First-principles data

rev-vdW-DF2 run on α-cristobalite SiO2(101) with 4.9 single silanols per nm², band of the torsion of OH bonded to Si (one mode per cell) at the reacting site after the step O-Ru(C5H5)* + H2O + H2O → O-Ru(OH)* + CpH + H2O (earlier: RuCp2 binds at O-H and loses Cp as CpH), 1.6 nm² cell (remark: not checked against measurements; the product may have lower forms) finished: absolute IR intensity A per cell (E-field perpendicular to the surface) = 3.8 km/mol
PBEsol run on β-Si3N4(0001) covered with NH2 (6.0 nm⁻²) and NH (6.0 nm⁻²), band of the C-C stretch of CH bonded to two C and Hf (mixed with the bend of CH bonded to two C and Hf; the 2nd highest in wavenumber of 3 such; 6 modes per cell) at the reacting site after the step N-H* + Hf(MeCp)2Me(OMe) → N-Hf(MeCp)2(OMe)* + CH4, 1.5 nm² per periodic cell (remark: not checked against measurements; the product may have lower forms; rough, from few k-points) finished: in-plane IR intensity per cell (x + y) = 25 km/mol
rev-vdW-DF2 run on Si(100)-(2×1) with coadsorbed NH2 and H (one pair per dimer, all NH2 along one edge of the dimer row), band of the twist of NH2 bonded to Hf and Si (one mode per cell) at the reacting site after the step N-H* + Hf(NEtMe)4 → N-Hf(NEtMe)3* + HNEtMe, 1.2 nm² per periodic cell (remark: not checked against measurements; the product may have lower forms) finished: absolute IR intensity A per cell (E-field perpendicular to the surface) = 1.0 km/mol